crystal	space group	functional	volume [Å³ per atom]
CuNi5Al2	I4/mmm	HSEsol	10.8
Pb5SnS5Se	P3m1	PBEsol	25.8
PbSnCdSe3	#44	SevenNet-0 (machine-learned potential)	27.1
PbSrAsSbO6	F-43m	MACE-MPA-0 (machine-learned potential)	14.0